Calculated properties

DFT-HSE06 predicts that HfTiCl8 [P2, #3] (remark: doubtful: it includes the strain energy of another functional's geometry) has an alloy formation enthalpy from the P2/c parent compounds HfCl4 and TiCl4 of 0.637 meV/atom.